DFT results

Crystal  Space group  System  Functional  Total magnetic moment per atom [μB per atom]
MgCr2SnO6  R3  lattice parameters set to MnCr2SnO6 values  GGA-PBEsol  0.60
MgFePt2  P4/mmm  +1% biaxial strain in the (001) plane  DFT-LDA  0.86